Calculations on rhombohedral LaTl2CsBr6 in R3 with r2SCAN+rVV10 yield an electron density of states mass of 28 m_e, an effective density of conduction states at 300 K of 3.6e+21 per cm³, a distance to the next conduction band of 0.04 eV, a hole mass of 1.6 m_e, a hole density of states mass of 1.4 m_e and an effective density of valence states at 300 K of 4.2e+19 per cm³. With r2SCAN + SOC, we obtain for tetragonal ordered In0.5Al0.5Sb in P-4m2 a valence split off energy of 0.69 eV, a valence spin splitting of 0.00 meV, a conduction spin splitting of 5 meV and a conduction spin splitting coefficient α of 0.40 eV Å.